Computed values

| Crystal | Case | Functional | Remark | Result |
|---|---|---|---|---|
| gaseous SePhCl | name: chloro(phenyl)selenium | PBE0-D3(BJ)//ωB97X-D3(BJ) | not checked against measurements | first vertical ionization energy 8.50 eV; IP_ad 8.00 eV; EA_v 0.66 eV; AEA 1.77 eV; VDE (anion) 3.08 eV |
| gaseous YCl2(NEtMe) | name: dichloro(ethylmethylamido)yttrium | CCSD(T)//ωB97X-D3(BJ) | not checked against measurements | first vertical ionization energy 8.57 eV; adiabatic ionization energy (rearranged cation) 7.81 eV; EA_v 0.88 eV; AEA 1.07 eV; VDE (anion) 1.25 eV |